Within PBE, CaGa4O7 [C2/c] is found to have a lattice parameter a of 13.27 Å, a length of lattice vector b of 9.223 Å, a lattice parameter c of 5.681 Å, a crystallographic density Dx of 4.250 g/cm³, a mean distance to the closest neighbouring atom of 1.890 Å and a conventional unit cell angle β of 104.5 degrees.
In6GeS [P-6m2, hexagonal] (at 0.5 GPa) was studied in PBE, where its lattice parameter a equals 4.882 Å, its lattice parameter c equals 12.13 Å, its crystallographic density Dx equals 5.262 g/cm³, its mean distance to the closest neighbouring atom equals 2.745 Å, its shortest bond length from Ge to its first coordination sphere equals 2.769 Å and its longest Ge bond length in the first coordination shell equals 2.819 Å.